{"compound": "Bi2Te3(0001) grown on NiTiO3(0001)", "method": "r2SCAN+rVV10", "work of interfacial separation [J/m2]": 0.45, "shortest nearest-neighbour distance across the interface [Å]": 2.98, "interface dipole potential [eV]": -0.40}